Simulation summary

With HSE, we obtain for As2BaMnO8 [C2/m, no. 12] a volume per atom of 14.1 A^3/atom.
Calculations on Cu5GaZn4 [P4/mmm, no. 123] with GGA-PBEsol yield a volume per atom of 12.5 A^3/atom.
With MS1, we obtain for HgMg2ZnTe4 [Pmm2] a volume per atom of 32.7 A^3/atom.
Calculations on MgMnSe2 [P-4m2, no. 115] with WC yield a volume per atom of 25.3 A^3/atom.